- hexagonal ZrO: r²SCAN rms displacement along one axis at 0 K (Zr) 0.031 Å, rms displacement along one axis at 0 K (O) 0.051 Å
- β-BaP2O6: r²SCAN highest phonon frequency 1335 cm-1, mean phonon frequency 495 cm-1, Debye temperature of the mean phonon frequency 949 K, widest phonon gap 75 cm-1, zero point energy 92.0 meV/atom, isochoric specific heat at 298 K 0.495 J/(g K)
- Mg2AlVO6 [R3]: r²SCAN highest polar longitudinal frequency 832 cm-1
- PrP [Fm-3m], mobile electrons: r2SCAN with spin–orbit coupling (remark: The undoped crystal's own electrons and holes change the coefficient by 10 μV/K or more up to 10²⁰ per cm³ at 300 K, up to 10²⁰ at 600 K and up to 10²⁰ at 900 K, and the second set's often at heavier doping and lower temperature too. Those values hang on the overlap, and on giving electrons and holes the same relaxation time. r2SCAN can close a real gap. In the DFT code and without spin-orbit coupling, HSE06 gives these bands no gap) highest power factor over relaxation time (300 K) 3.4 ×10¹⁰ W/(m K² s), highest power factor over relaxation time (600 K) 12 ×10¹⁰ W/(m K² s), highest power factor over relaxation time (900 K) 24 ×10¹⁰ W/(m K² s)